Simulation summary

Crystal; Symmetry; System; Functional; Result
Ag₂KPS₄; I4̄2m; -; revTPSS; crystal density 3.81 g/cm³
Sc₂CuAsS₂; R3m; -; HSEsol; ΔEf -1.5 eV per atom
OsAs₂; Pnnm; temperature: 300; Boltzmann equation in PET-MAD, on a structure that the potential relaxed and DFT didn't; "ratio of coherences' conductivity κC to total lattice thermal conductivity at room temperature (Boltzmann equation, machine-learned force field) 0.23 %; 4ph share of the total scattering rate of heat-carrying phonons at room temperature (phonon BTE with an ML potential) 6.4 %; Λ at κ_cum/κL = 0.5 (MLP-based phonon BTE, 300 K) 66.4 nm; a-axis lattice thermal conductivity at room temperature (BTE, machine-learned potential) 27.23 W m⁻¹ K⁻¹; lattice thermal conductivity κb at room temperature from BTE calculations with an ML potential 33.36 W m⁻¹ K⁻¹; lattice thermal conductivity along the c axis at room temperature (BTE, MLIP) 32.39 W m⁻¹ K⁻¹"
TaKSeS; P6₃mc; -; HSE06; "calculated direct band gap 1.72 eV; calculated SOC-corrected band gap 1.17 eV"
ordered Hf₀.₅Zr₀.₅N; I4₁/amd; -; anisotropic Eliashberg theory in r2SCAN; anisotropic Migdal–Eliashberg critical temperature Tc calculated with r²SCAN 12.8 K
Ba₄Bi₂Cd₂O₁₂; Amm2; -; r2SCAN+rVV10; bulk modulus 102 GPa
ZrRhAs; F-43m; -; PBEsol; bulk modulus 163 GPa
GaYGe; Cmcm; -; r2SCAN; bulk modulus 80 GPa